[HSE06, as a correction to r2SCAN+rVV10] wurtzite MgTe in P63mc, (10-10) surface: E_vac − E_VBM (HSE06) = 6.43 eV, HSE06 electron affinity of the most stable surface = 3.05 eV
[HSE06, as a correction to r2SCAN+rVV10] AlTi4Ge2AsO16 in Pmma, (001) surface, against: TiO2: E_vac − E_VBM (HSE06) = 8.75 eV, HSE06 electron affinity = 5.96 eV
[HSE06, with the vacuum from r2SCAN+rVV10] CdGa2SiAs4 in I-42m, (110) surface, against: TiO2: E_vac − E_VBM (HSE06) = 5.35 eV, HSE06 electron affinity = 4.09 eV
[HSE06, as a correction to r2SCAN+rVV10] Ba3CaAs2F2 in P-1, (001) surface (remark: about 0.9 eV more on a face of like energy): E_vac − E_VBM (HSE06) = 2.27 eV, HSE06 electron affinity of the most stable surface = -0.02 eV